DFT results

slab model of the orthorhombic Pca21 HfO<sub>2</sub> (111) surface (free-standing, 5 cation layers), polar axis c, with 2 × (OH⁻ added on the positive face and H⁺ added on the negative face) per 45 Å² cell by r²SCAN+rVV10 (remark: not checked against measurements) -> mean bond length in cation layer 1 (counted from the polarization's positive face) 2.112 Å, mean bond length in cation layer 2 (counted from the polarization's positive face) 2.139 Å, mean bond length in cation layer 3 (counted from the polarization's positive face) 2.137 Å, mean bond length in cation layer 4 (counted from the polarization's positive face) 2.137 Å, mean bond length in cation layer 5 (counted from the polarization's positive face) 2.112 Å
unsupported monoclinic θ-Al<sub>2</sub>O<sub>3</sub>(100) film (C2/m, 2 cation layers), indexed on a 11.8 × 2.9 × 5.6 Å cell, bare by r²SCAN+rVV10 (remark: not checked against measurements) -> mean bond length in cation layer 1 (counted from the surface, mean of both faces) 1.836 Å
slab model of the orthorhombic Pca21 Hf<sub>0.5</sub>Zr<sub>0.5</sub>O<sub>2</sub> (011) surface (free-standing, 8 cation layers), polar axis c, Hf and Zr in alternate planes, with 3 × (O replaced by 2 F) on each face per 37 Å² cell by r²SCAN+rVV10 (remark: not checked against measurements) -> mean bond length in cation layer 1 (counted from the polarization's positive face) 2.057 Å, mean bond length in cation layer 2 (counted from the polarization's positive face) 2.149 Å, mean bond length in cation layer 3 (counted from the polarization's positive face) 2.130 Å, mean bond length in cation layer 4 (counted from the polarization's positive face) 2.130 Å, mean bond length in cation layer 5 (counted from the polarization's positive face) 2.128 Å, mean bond length in cation layer 6 (counted from the polarization's positive face) 2.125 Å
6-cation-layer brookite TiO<sub>2</sub>(100) slab in vacuum, indexed on a 9.2 × 5.4 × 5.1 Å cell, with 3 H2O taken up on each face per 28 Å² cell by r²SCAN+rVV10 (remark: not checked against measurements) -> mean bond length in cation layer 1 (counted from the surface, mean of both faces) 1.920 Å, mean bond length in cation layer 2 (counted from the surface, mean of both faces) 1.944 Å, mean bond length in cation layer 3 (counted from the surface, mean of both faces) 1.944 Å
slab model of the orthorhombic Pca21 ZrO<sub>2</sub> (011) surface (free-standing, 8 cation layers), polar axis c, with 1 × (O added as a peroxide) on each face per 38 Å² cell, faces named by its polarization as cut by r²SCAN+rVV10 (remark: not checked against measurements; the film left that phase as it relaxed, and what it became depends on the search) -> mean bond length in cation layer 1 (counted from the polarization's positive face) 2.094 Å, mean bond length in cation layer 2 (counted from the polarization's positive face) 2.167 Å, mean bond length in cation layer 3 (counted from the polarization's positive face) 2.119 Å, mean bond length in cation layer 4 (counted from the polarization's positive face) 2.133 Å, mean bond length in cation layer 5 (counted from the polarization's positive face) 2.133 Å, mean bond length in cation layer 6 (counted from the polarization's positive face) 2.119 Å
a free-standing (110) film of 7 cation layers cut from rock salt (Fm-3m) GaN, bare by r²SCAN+rVV10 (remark: not checked against measurements; it may have no barrier to the lower form; only metastable) -> mean bond length in cation layer 1 (counted from the surface, mean of both faces) 2.059 Å, mean bond length in cation layer 2 (counted from the surface, mean of both faces) 2.071 Å, mean bond length in cation layer 3 (counted from the surface, mean of both faces) 2.116 Å, mean bond length in cation layer 4 (counted from the surface, mean of both faces) 2.100 Å
free-standing fluorite (Fm-3m) CeO<sub>2</sub>(100) slab with 6 cation layers, with 3 H2O taken up on each face per 29 Å² cell by r²SCAN+rVV10 (remark: not checked against measurements; some molecules are loosely bound and turn easily; sensitive to the arrangement of H) -> mean bond length in cation layer 1 (counted from the face with the higher vacuum level) 2.356 Å, mean bond length in cation layer 2 (counted from the face with the higher vacuum level) 2.347 Å, mean bond length in cation layer 3 (counted from the face with the higher vacuum level) 2.350 Å, mean bond length in cation layer 4 (counted from the face with the higher vacuum level) 2.350 Å, mean bond length in cation layer 5 (counted from the face with the higher vacuum level) 2.347 Å, mean bond length in cation layer 6 (counted from the face with the higher vacuum level) 2.356 Å
a free-standing (100) film of 4 cation layers cut from body-centred tetragonal (P42/mnm) ZnO, indexed on a 5.5 × 5.5 × 3.3 Å cell, bare by r²SCAN+rVV10 (remark: not checked against measurements) -> mean bond length in cation layer 1 (counted from the surface, mean of both faces) 1.917 Å, mean bond length in cation layer 2 (counted from the surface, mean of both faces) 1.960 Å
free-standing (110) film of 10 cation layers cut from zinc blende (F-43m) AlN, indexed on a 4.4 × 4.4 × 4.4 Å cell, 2×2 cell, with 3 H2O taken up on each face per 54 Å² cell by r²SCAN+rVV10 (remark: not checked against measurements) -> mean bond length in cation layer 1 (counted from the surface, mean of both faces) 1.857 Å, mean bond length in cation layer 2 (counted from the surface, mean of both faces) 1.865 Å, mean bond length in cation layer 3 (counted from the surface, mean of both faces) 1.894 Å, mean bond length in cation layer 4 (counted from the surface, mean of both faces) 1.889 Å, mean bond length in cation layer 5 (counted from the surface, mean of both faces) 1.889 Å
6-cation-layer rutile (P42/mnm) SnO<sub>2</sub>(101) slab in vacuum, at +2% biaxial strain, bare by r²SCAN+rVV10 (remark: not checked against measurements) -> mean bond length in cation layer 1 (counted from the surface, mean of both faces) 2.051 Å, mean bond length in cation layer 2 (counted from the surface, mean of both faces) 2.076 Å, mean bond length in cation layer 3 (counted from the surface, mean of both faces) 2.076 Å
6-cation-layer rutile (P42/mnm) GeO<sub>2</sub>(101) slab in vacuum, bare by r²SCAN+rVV10 (remark: not checked against measurements) -> mean bond length in cation layer 1 (counted from the surface, mean of both faces) 1.808 Å, mean bond length in cation layer 2 (counted from the surface, mean of both faces) 1.884 Å, mean bond length in cation layer 3 (counted from the surface, mean of both faces) 1.889 Å